First-principles data

Q: What does r²SCAN give for a Ga atom (bonded to 5 O; 2.75 Å from the defect) at an O vacancy (charge +2; the missing O was bonded to 1 Ga and 3 Zn; nearest metals Zn at 2.2 Å, Zn at 2.4 Å, Ga at 2.7 Å, Zn at 2.9 Å and In at 3.5 Å) in amorphous 1:2:1 indium-gallium-zinc oxide (remark: such values missed their lab check; a learned potential made the glass; the sign means little, as η is near 1)?
A: The ⁷¹Ga quadrupole coupling constant (C_Q) is 16.3 MHz and the EFG asymmetry parameter η is 0.93.

Q: What does HSE give for a substitutional Os impurity at the Zr site (OsZr) in monoclinic ZrO2 (net spin 1 μB at charge -1 and 0 μB at charge -2) (remark: the carrier changes its orbital on the way; such barriers missed their lab check, and real ones can be far lower)?
A: The electron capture barrier E_b (classical, CCD, initial charge state q = -1) is 0.00 eV and the E_b (Marcus), electron capture, q = -1 is 0.01 eV.

Task: estimate the r2SCAN + T-matrix and Boltzmann transport result for a substitutional In impurity at the C site (InC) in 4H-SiC (P63mc, No. 186) (4H polytype, hexagonal (h) C site, charge +1, 2 unpaired electrons, no free-carrier scattering, averaged over directions) (remark: this method missed its lab check on dopants that give free carriers; the defect's scattering is probably a little low; leaves out scattering by the defect's spin or reorientation).
Answer: defect concentration n_d that lowers κ_L by 10% at 300 K 1.5e+18 per cm³ and defect concentration n_d that lowers κ_L by 50% at 300 K 2.5e+19 per cm³

Task: estimate the r2SCAN+rVV10 result for the etch step (*N)2SiF2 + H2O(g) → (*N)SiF2(OH) + *NH (H2O breaking the Si-N back bond; once the site has reacted with 1 HF) on amorphous Si3N4 with 4.3 NH2 and 4.3 NH per nm² (at the Si that starts bonded to F at 1.59, F at 1.60, N at 1.72 and N at 1.73 Å, whose 1.72 Å bond breaks, 1.16 nm² cell) (remark: not checked against measurements; one patch of a glass that a learned potential made; one site of one small amorphous model; the surface is metastable, as it has a lower form).
Answer: adsorption energy of the pre-reaction complex (negative if exothermic) -0.67 eV and ΔE_rxn (separated reactants → product, best site found) -1.35 eV